- Fe2IrSi in F-43m: a learned potential ΔE from this crystal to the lowest-energy alternative found by structure search (both optimized with a machine-learned interatomic potential) -15 meV per atom
- Li2MgS2 in P-4m2: a learned potential ΔE from this crystal to the lowest-energy alternative found by structure search (both optimized with a machine-learned interatomic potential) -60 meV per atom
- LuSbO4 in P2/c, no. 13: a learned potential ΔE from this crystal to the lowest-energy alternative found by structure search (both optimized with a machine-learned interatomic potential) -18 meV per atom